Simulation summary

Compound & Symmetry & Case & Method & Remark & Result \\
\hline
wurtzite GaN & P63mc & O on N's site next to interstitial F, charge 0, Cs symmetry, local vibrational mode: the highest of 5, mostly of atoms other than the defect's O and F & r2SCAN & may lie within the host's longitudinal optical band & fractional contribution to the mode's kinetic energy from the larger contributor of 2 nitrogen atoms 2.35 Å from the defect's fluorine 0.42; KE(N)/KE(mode) for N at 2.35 Å from defect F (lower ratio of 2 such atoms) 0.39; kinetic energy distribution (KED) fraction for the F atom in the defect 0.07 \\
ZB InP & - & P_In–Sn_In, charge +1, Cs symmetry, local vibrational mode: the 8th highest of 11, mostly of atoms other than the defect's P, in a phonon gap & r2SCAN & - & weight in the mode's kinetic energy distribution (KED) of a single P at 2.26 Å from the defect P, highest of 3 such atoms 0.64; 2nd largest fractional contribution to the kinetic energy of the mode among the 3 phosphorus atoms 2.26 Å from the defect's phosphorus atom 0.13; squared amplitude of the normalized mass-weighted eigenvector on an In atom close to the defect 0.08; KE_atom/KE_mode for P at 2.26 Å from the defect P (rank 3 of 3 such atoms, largest share first) 0.04; kinetic energy distribution (KED) fraction for the P atom in the defect 0.03 \\
zinc-blende GaP & - & Si_Ga–Si_Ga, charge 0, Cs symmetry, local vibrational mode: the 6th highest of 6, in a phonon gap & r2SCAN & the structure may be metastable in r2SCAN & mode kinetic energy fraction on the defect Si with the longer nearest-neighbor Si–P distance 0.09; squared amplitude of the normalised mass-weighted eigenvector on a P atom 2.28 Å from the defect Si, larger of 2 such values 0.08; fraction of the mode's kinetic energy on a P atom 2.28 Å from the defect's Si atom (smaller fraction of 2 such atoms) 0.07; fraction of the mode's kinetic energy on the defect Si atom that is closer to its nearest P 0.06; squared amplitude of the normalised mass-weighted eigenvector on a P atom 2.27 Å from the defect Si, larger of 2 such values 0.06; fraction of the mode's kinetic energy on a P atom 2.27 Å from the defect's Si atom (smaller fraction of 2 such atoms) 0.05 \\
hexagonal La2O3 & P-3m1, No. 164 & Al_La–V_O, charge -1, at a 4-fold site of O, C1 but nearly Cs symmetry, local vibrational mode: the highest of 2 & r2SCAN & - & normalized kinetic energy distribution (KED) weight in the mode for a neighboring O atom 1.84 Å away from the defect's Al 0.39; kinetic energy distribution (KED) fraction for the Al atom in the defect 0.29; normalized kinetic energy distribution (KED) weight in the mode for a neighboring O atom 1.85 Å away from the defect's Al 0.14; angle between the c axis and the displacement of the defect Al atom 90 deg \\
HfO2 & Pca21 & Si on Hf's site next to interstitial O, charge 0, C1 symmetry, local vibrational mode: the only one, mainly a stretch of O-O & r2SCAN & the structure may be metastable in r2SCAN & kinetic energy distribution (KED) fraction for the O atom in the defect 0.53; squared amplitude of the normalized mass-weighted eigenvector on one O atom at a distance of 1.43 Å from the defect O 0.45 \\